Computed values

Formula, System, Theory, Remark, Result
a-InGaZnO4 obtained at a quenching rate of 270 K ps⁻¹, metal with a share of the trapped electrons at an O vacancy (charge 0), r²SCAN, "such values missed their lab check, which had only other elements; a learned potential made the glass; some sites aren't minima in HSE06; some sites include a lasting rearrangement of the glass", "28-site mean of the magnitude of C_Q = eQV_zz/h for In-115 where the atom in question is In 242 MHz; smallest ¹¹⁵In NMR quadrupolar coupling magnitude C_Q among 28 sites where the atom in question is indium 122 MHz; max. absolute ¹¹⁵In QCC (C_Q, 28 In sites) 395 MHz; 1σ variation over 28 In sites in the unsigned ¹¹⁵In NMR quadrupolar coupling C_Q 82 MHz; site-averaged magnitude of C_Q for ¹¹⁵In coordinated to 3 O (5 sites) 309 MHz; site-averaged magnitude of C_Q for ¹¹⁵In coordinated to 4 O (16 sites) 225 MHz"
amorphous In-Ga-Zn-O (In:Ga:Zn = 2:1:2), nearest metal to an H on metal at an O vacancy holding one H (charge -1; with two electrons trapped on metals), LAK on r²SCAN geometries, "such values missed their lab check, which had only other elements; a learned potential made the glass; most sites may ionize in a larger cell; some sites aren't minima in HSE06; some sites include a lasting rearrangement of the glass; most sites are probably less stable than at charge +1", "5-site mean of the magnitude of C_Q = eQV_zz/h for In-115 where the atom in question is In 293 MHz; smallest ¹¹⁵In NMR quadrupolar coupling magnitude C_Q among 5 sites where the atom in question is indium 175 MHz; max. absolute ¹¹⁵In QCC (C_Q, 5 In sites) 495 MHz; 1σ variation over 5 In sites in the unsigned ¹¹⁵In NMR quadrupolar coupling C_Q 134 MHz"